Calculations on DyMoO4 (I41/amd) with DFT-PBEsol yield a density of states within about 0.4 eV of the Fermi energy of 1.196 states/eV per atom, a spin polarization near E_F of -83.60 % and a largest atomic spin magnetic moment of 4.567 μB.

Calculations on Ba2MnSe4 (Fmmm) with BEEF-vdW (remark: not the ground state) yield a density of states within about 0.4 eV of the Fermi energy of 0.708 states/eV per atom and a largest atomic spin magnetic moment of 3.164 μB.

With DFT-r2SCAN, we obtain for CaPdPb4 (Cmcm) a density of states within about 0.4 eV of the Fermi energy of 0.468 states/eV per atom.

Calculations on HfSe2Te6Zr3 (P2/m) (under biaxial strain of -2.4% in the (010) plane) with r²SCAN+rVV10 yield a density of states within about 0.4 eV of the Fermi energy of 0.217 states/eV per atom, an E_strain of 7.434 meV per atom and a mean in-plane stress (negative in compression) of -1.660 GPa.

Calculations on TaTcIrAl (F-43m) with optB88-vdW yield a density of states within about 0.4 eV of the Fermi energy of 0.077 states/eV per atom.

With LDA (VWN), we obtain for FeGaHf4 (P4/mcc) a density of states within about 0.4 eV of the Fermi energy of 1.098 states/eV per atom.

Calculations on In5Te6 (C2/m) (under biaxial strain of -4.5% in the (010) plane) with DFT (LDA) yield a density of states within about 0.4 eV of the Fermi energy of 0.300 states/eV per atom.

Calculations on Al2CuNiRh2 (Fmm2) with DFT-PBEsol yield a density of states within about 0.4 eV of the Fermi energy of 0.661 states/eV per atom.